First-principles data

| crystal | space group | method | result |
|---|---|---|---|
| Sn3SeS3 | #11 | r2SCAN+rVV10 | Vzz(Se) 13.2 ×10²¹ V/m²; EFG asymmetry parameter η at the Se site 0.79 |
| Th3AlC3 | #123 | DFT (r2SCAN) | shortest Al–C distance 2.05 Å; shortest Th–C distance 2.53 Å |